KLi2Sb (010) surface (No. 59), 14.0 Å film by GGA-PBEsol -> electron affinity 2.01 eV